Task: estimate the Boltzmann equation in the hybrid HSE06 result for Ba₃FeNb₂O₉ (P3̄m1).
Answer: wave-like tunneling fraction of κL at 300 K from the Boltzmann transport equation with HSE06 12.79 % and mean relative phonon linewidth at 300 K (HSE06) 2.5 %

Task: estimate the r2SCAN result for magnesium orthotellurate (R3̄).
Answer: κ_lat along the a axis at 300 K from the phonon Boltzmann equation in r2SCAN 8.42 W/(m K), phonon thermal conductivity along b at 300 K from r²SCAN Boltzmann transport calculations 8.42 W/(m K), c-axis lattice thermal conductivity at 300 K from the Boltzmann transport equation with r2SCAN 8.41 W/(m K), thermal-conductivity-weighted median phonon mean free path at 300 K from r2SCAN BTE calculations 45.4 nm, directionally averaged lattice thermal conductivity κl at 300 K for a monoisotopic composition (Peierls–Boltzmann equation, r2SCAN) 8.52 W/(m K) and 4-phonon to total scattering rate ratio for heat-carrying modes (phonon BTE, r2SCAN, 300 K) 4.8 %

Task: estimate the r2SCAN+rVV10 result for Ag₄Hg₃Sn₂Se₉ (P1).
Answer: bulk modulus 35 GPa

Task: estimate the r2SCAN+rVV10 result for La₃InS₆ (R3̄).
Answer: magnetic moment per atom 0.0 μB per atom

Task: estimate the r2SCAN0 result for alpha′H-dicalcium silicate (Pnma).
Answer: ε_inf 2.82, lowest zone-centre optical mode frequency -106 1/cm and frequency of the highest optical mode at the Γ point (LO–TO splitting included) 1082 1/cm

Task: estimate the r2SCAN+D4 result for Ti₃Te₂ (I4/mmm).
Answer: V/N 22 Å3/atom

Task: estimate the r2SCAN+U result for MnGaGeO₅ (Pnnm).
Answer: bulk modulus 121 GPa

Task: estimate the r2SCAN result for Ni₆SiAs(112) (P4/mmm) (no spin).
Answer: WF 4.9 eV

Q: What does r2SCAN give for LaCoN₃ (P2₁/c)?
A: The V/N is 13 Å3/atom.

Q: What does MPB, on r2SCAN with the gap of G0W0@r2SCAN give for cubic aluminum arsenide (gap: G0W0)?
A: The shortest anomalous-dispersion wavelength λ_min of a waveguide is 636 nm.

Q: What does r2SCAN give for Ti₄GaAlN₂ (P6̄m2)?
A: The bulk modulus is 169 GPa.

Q: What does r2SCAN give for TiZn₄ (Imma)?
A: The bulk modulus is 107 GPa.